DFT results

compound & system & method & remark & Gibbs free energy change at 25 °C from the separated reactants to transition state 1 (Si-O bond-forming step) [kJ mol⁻¹] \\
\hline
hydrolysis of the Si–Cl bond of SiH3-Cl in water & 3 additional explicit water molecules, pure water, associative mechanism & LC-ωPBE-D3(BJ)/SMD//B3LYP-D4 & this method missed its lab check; no saddle was found, so a constrained structure stands in for it & 20.3 \\